- one F atom replacing one O atom in a-InGaZnO₄, 3-fold O site, pre-defect distances 1.83/1.85 Å to Ga and 1.96 Å to Zn: DD-PBE0 (remark: a learned potential made the glass; not checked against measurements; one site in one model) energy of the oxygen vacancy filling reaction with half a molecule of F₂ (defect charge 0 unfilled and +1 filled, Fermi level at the conduction band minimum, negative if favoured) -3.79 eV, energy of the oxygen vacancy filling reaction with half a molecule of F₂ (defect charge +2 unfilled and +1 filled, Fermi level at the conduction band minimum, negative if favoured) -4.62 eV